* amorphous Ga-Zn-O with Ga:Zn = 1:2, O atom (of a hydroxyl; neighbours Zn at 1.94 Å (which has 4 O), Zn at 2.05 Å (4 O), Zn at 2.25 Å (3 O); H at 0.969 Å; 0.97 Å from the defect) at interstitial H (charge -1; as a hydroxyl; nearest metals Zn at 2.3 Å, Zn at 2.4 Å, Zn at 2.4 Å, Zn at 2.7 Å and Ga at 2.9 Å): r2SCAN (remark: not checked against measurements; a learned potential made the glass; it may ionize in a larger cell; metals trap two of the electrons, and in HSE06 such forms are almost never as stable as charge +1; includes a lasting rearrangement of the glass; without the cell's charged background, about 0.2 eV higher per unit of positive charge; with the core hole its sign may differ) initial-state O 1s binding-energy shift (relative to its element's mean in the defect-free film) 0.91 eV, initial-state O 1s binding-energy shift (relative to the same atom without the defect) 1.51 eV
* perovskite BaTiO3 with 1 Ce for Ti in 8 formula units, stress-free, space group R3m, pseudocubic axes a ≤ b ≤ c: PBEsol (remark: the same calculation in PBEsol on the r2SCAN+rVV10 structure missed its lab check) optical permittivity along a 5.61, optical permittivity along b 5.61, optical permittivity along c 5.61